Calculated properties

Formula  Space group  Theory  Calculated onset above band gap [eV]  Onset of direct absorption at 10 per μm [eV]  Direct absorption at 589 nm [per μm]  Efficiency of an ideal solar cell 0.5 μm thick by direct absorption [%]
BaCuScSe3  P21/m  r2SCAN+rVV10 shifted to the HSE06 gap  0.85  2.77  1.1  14.4